DFT results

When Ga3AlTeSe3 (P3m1) is calculated with PET-OMAD-S+D3(BJ) (machine-learned potential), the wavenumber of the lowest-lying optical phonon at the Brillouin zone centre (negative if imaginary) is 15.86 1/cm.

We ran PET-OMat-S (machine-learned potential) on In5AlP4Sb2 (Pmm2) and found that its wavenumber of the lowest-lying optical phonon at the Brillouin zone centre (negative if imaginary) is 38.95 1/cm.

We ran HSE06 hybrid DFT on MgSn2Sb2 (R-3m) and found that its wavenumber of the lowest-lying optical phonon at the Brillouin zone centre (negative if imaginary) is 55.32 1/cm.

We ran DFT-LDA on O3Sr2Zn (P-3m1, No. 164) and found that its wavenumber of the lowest-lying optical phonon at the Brillouin zone centre (negative if imaginary) is 64.85 1/cm.

When CoFeZr2 (P4/mmm, No. 123) is calculated with MACE-MPA-0 (machine-learned potential), the wavenumber of the lowest-lying optical phonon at the Brillouin zone centre (negative if imaginary) is 81.10 1/cm.

We ran SevenNet-l3i5 (machine-learned potential) on Fe5InAl4 (P4/mmm) and found that its wavenumber of the lowest-lying optical phonon at the Brillouin zone centre (negative if imaginary) is 77.21 1/cm.

We ran PET-MAD-S 1.6 (machine-learned potential) on Rh4TiZnZr2 (R-3m, No. 166) and found that its wavenumber of the lowest-lying optical phonon at the Brillouin zone centre (negative if imaginary) is 41.36 1/cm.

We ran r2SCAN meta-GGA on CsK3S2 (P-4m2, No. 115) and found that its wavenumber of the lowest-lying optical phonon at the Brillouin zone centre (negative if imaginary) is 57.11 1/cm.

We ran EAM (force field) on AgCo4Ti5 (P4/mmm, No. 123) (remark: doubtful: it relaxed to a cell whose proportions differ from the given one's by over 8%) and found that its wavenumber of the lowest-lying optical phonon at the Brillouin zone centre (negative if imaginary) is 63.61 1/cm.

When BaNi3Si (P4/nmm, No. 129) is calculated with DFT (PBEsol), the wavenumber of the lowest-lying optical phonon at the Brillouin zone centre (negative if imaginary) is -61.55 1/cm.

When CaH3Li (Pm-3m, No. 221) is calculated with PET-OMat-S+D3(BJ) (machine-learned potential), the wavenumber of the lowest-lying optical phonon at the Brillouin zone centre (negative if imaginary) is 313.2 1/cm.

We ran HSE06 hybrid DFT on La3Au2 (I4/mmm) (remark: doubtful: it relaxed to a cell whose proportions differ from the given one's by over 8%) and found that its wavenumber of the lowest-lying optical phonon at the Brillouin zone centre (negative if imaginary) is 41.54 1/cm.